First-principles data

Within DFT (r2SCAN), a Zr3CoGe2(100) slab [Pnma] (5.3 Å thick) is found to have an electron work function of 4.02 eV.

CsFeI2Br [C2/m] was studied in DFT-PBEsol, where its average Br nearest-neighbor distance equals 2.401 angstrom and its average I nearest-neighbor distance equals 2.570 angstrom.

Within optPBE-vdW, a RbSb(010) slab [P21/c] (17.9 Å thick) is found to have an electron work function of 3.14 eV.

Within optB88-vdW, a Sr3Cu4Al2(110) slab [C2/m] (8.0 Å thick) (remark: doubtful: it includes the strain energy of another functional's geometry) is found to have a γ_surf of 1.10 J/m².

Within r2SCAN+rVV10, a Sr2MnO3Cl(100) slab [P4/nmm] (9.6 Å thick) is found to have a DOS near EF (about ±0.2 eV) of 0.102 states/eV per atom, a spin polarization around the Fermi energy of 100 % and a max. atomic spin moment ms of 3.419 μB.

The (100) surface of SrPdCuGe2 [I-4m2] (4.3 Å film) was studied in PET-OMAD-S (machine-learned potential), where its γ_surf equals 0.94 J/m².

AgCuF6 [R-3] was studied in r2SCAN+rVV10, where its calculated bandgap energy equals 1.02 eV.

The (001) surface of Mg3WO6 [P21/c] (11.3 Å film) was studied in N12-SX, where its calculated minimum direct energy gap equals 4.838 eV.

Within vdW-DF-cx, substitutional Se on the Sb site (site 2 of 2) in Cs3RbAu2Sb2 [Pm] (1-in-8 replacement) (remark: doubtful) is found to have a total magnetic moment per cell of 0.008 μB and a max. atomic spin moment ms of 0.000 μB.

Within DFT-PBEsol, a neutral Co monovacancy in CoZnSb [F-43m] (supercell of 24 atoms) is found to have a DOS near EF (about ±0.4 eV) of 0.692 states/eV per atom.

La2PdRh [Pm] was studied in DFT (r2SCAN), where its D_calc equals 8.244 g/cm^3, its ⟨dNN⟩ equals 2.945 angstrom, its average distance between Rh and its 9 nearest neighbours equals 3.064 angstrom and its average distance between Pd and its 9 nearest neighbours equals 3.067 angstrom.

Substitutional Zn on the Mg site (4-fold site) in Mg3Nb6O11 [P-3m1] (1-in-6 replacement) was studied in TASK, where its calculated largest gap near EF equals 0.834 eV and its calculated E_LUMO − E_HOMO equals 0.834 eV.

A sheet of NbMoS3Se [Cm] (1 layer) was studied in rVV10, where its ⟨dNN⟩ equals 2.479 angstrom, its out-of-plane distance between the outermost atoms equals 3.529 angstrom, its lattice parameter along the a axis equals 3.328 angstrom and its cell parameter along the b axis equals 11.53 angstrom.

SrRuFeO6 [P312] was studied in DFT-PBEsol (remark: doubtful), where its cell volume per atom equals 12.8 Å^3/atom.

A neutral Si monovacancy (site 4 of 4) in Ge3Si4 [R-3m] (42-atom supercell, Si-rich conditions) was studied in SOGGA11 (remark: doubtful: it includes the strain energy of another functional's geometry), where its defect formation enthalpy ΔHf equals 2.24 eV.

A neutral Ra monovacancy in Ra2ZnTeO6 [Fm-3m] (supercell of 30 atoms) was studied in MS1, where its total magnetic moment per cell equals 1.999 μB and its max. atomic spin moment ms equals 0.197 μB.

A neutral S monovacancy (site 1 of 2) in Zn4S3Te [P-4m2] (supercell of 32 atoms) was studied in hybrid DFT (HSE06), where its calculated largest gap near EF equals 1.762 eV and its calculated E_LUMO − E_HOMO equals 1.762 eV.

Within DFT (r2SCAN), substitutional B on the C site (site 2 of 3) in Zr7C3N4 [Cm] (1-in-9 replacement) is found to have a DOS near EF (about ±0.4 eV) of 0.227 states/eV per atom.

Within DFT-PBEsol, a neutral Sc antisite on the In site (site 1 of 2) in YSc3In2N6 [P3m1] (pure-element reservoirs, 48-atom supercell) is found to have a defect formation enthalpy ΔHf of -4.19 eV.

A neutral O monovacancy in Ti9In3O2 [P-3m1] (pure-element reservoirs, 28-atom supercell) was studied in hybrid DFT (HSE06) (remark: doubtful: it includes the strain energy of another functional's geometry), where its defect formation enthalpy ΔHf equals 5.27 eV.

Within DFT (LDA), substitutional Ru on the Ir site in ZrIr2Zn [Fm-3m] (1-in-16 replacement) is found to have a DOS near EF (about ±0.4 eV) of 0.204 states/eV per atom.

The (110) surface of Y3ScIn4 [P4/mmm] (12.9 Å film) was studied in hybrid DFT (HSE06) (remark: doubtful: it includes the strain energy of another functional's geometry), where its γ_surf equals 0.94 J/m².

Within DFT (r2SCAN), a Sr2Pd2Ga(100) slab [Fdd2] (5.1 Å thick) is found to have a DOS near EF (about ±0.2 eV) of 0.592 states/eV per atom.

Within DFT (r2SCAN), a neutral P antisite on the As site (site 4 of 4) in In7PAs4Sb2 [P1] (supercell of 28 atoms) is found to have a mean radial shift ⟨Δr⟩ of the defect's first neighbours (negative if inward) of -0.062 angstrom and a maximum atomic displacement in the host lattice of 0.073 angstrom.